## Sr5Te4Se (I4/mmm), at 600 K
r²SCAN+rVV10 results
ω at 50% κph accumulation (100 nm grains): 59 cm-1
ω at 90% κph accumulation (100 nm grains): 98 cm-1

## SrCaTe2 (P4/mmm, No. 123), at T = 300 K
r²SCAN+rVV10 results
ω at 50% κph accumulation (100 nm grains): 67 cm-1
ω at 90% κph accumulation (100 nm grains): 117 cm-1

## orthorhombic NdCrO3, at T = 600 K
r²SCAN+U results
ω at 50% κph accumulation (100 nm grains): 73 cm-1
ω at 90% κph accumulation (100 nm grains): 303 cm-1

## Ca5N2Se2 (C2/m), at 300 K
DFT (r2SCAN) results
ω at 50% κph accumulation (100 nm grains): 71 cm-1
ω at 90% κph accumulation (100 nm grains): 277 cm-1

## RbCrSe2 (R3m, No. 160), at T = 300 K
DFT (r2SCAN) results
ω at 50% κph accumulation (100 nm grains): 77 cm-1
ω at 90% κph accumulation (100 nm grains): 136 cm-1

## Sr3Bi2Te2S4 (R-3m), at 600 K
r²SCAN+rVV10 results
ω at 50% κph accumulation (100 nm grains): 42 cm-1
ω at 90% κph accumulation (100 nm grains): 120 cm-1

## Ba2GaAsO (P21/m), at 300 K
r²SCAN+rVV10 results
ω at 50% κph accumulation (100 nm grains): 49 cm-1
ω at 90% κph accumulation (100 nm grains): 124 cm-1

## Mg6ZrS8 (Fm-3m, No. 225), at T = 600 K
DFT (r2SCAN) results
ω at 50% κph accumulation (100 nm grains): 78 cm-1
ω at 90% κph accumulation (100 nm grains): 259 cm-1

## Ba5SrTe6 (C2/m), at 600 K
r²SCAN+rVV10 results
ω at 50% κph accumulation (100 nm grains): 49 cm-1
ω at 90% κph accumulation (100 nm grains): 79 cm-1

## RbLiCe2S4 (Cmcm, No. 63), at T = 300 K
r²SCAN+rVV10 results
ω at 50% κph accumulation (100 nm grains): 52 cm-1
ω at 90% κph accumulation (100 nm grains): 129 cm-1

## MgMnN2 (R-3m, No. 166), at T = 300 K
DFT (r2SCAN) results
ω at 50% κph accumulation (100 nm grains): 206 cm-1
ω at 90% κph accumulation (100 nm grains): 391 cm-1

## MnRh2S4 (Fd-3m, No. 227), at T = 600 K
DFT (r2SCAN) results
ω at 50% κph accumulation (100 nm grains): 78 cm-1
ω at 90% κph accumulation (100 nm grains): 153 cm-1

## Ca10(PO4)6S (P-3, No. 147), at T = 300 K
DFT (r2SCAN) results
ω at 50% κph accumulation (100 nm grains): 90 cm-1
ω at 90% κph accumulation (100 nm grains): 244 cm-1

## Ca3MgMnO6 (R-3c, No. 167), at T = 600 K
r²SCAN+U results
ω at 50% κph accumulation (100 nm grains): 115 cm-1
ω at 90% κph accumulation (100 nm grains): 380 cm-1

## Ba3PtSe2 (Immm, No. 71), at T = 600 K
r²SCAN+rVV10 results
ω at 50% κph accumulation (100 nm grains): 45 cm-1
ω at 90% κph accumulation (100 nm grains): 96 cm-1

## Hf5Ge4 (Pnma, No. 62), at T = 300 K
DFT (r2SCAN) results
ω at 50% κph accumulation (100 nm grains): 52 cm-1
ω at 90% κph accumulation (100 nm grains): 111 cm-1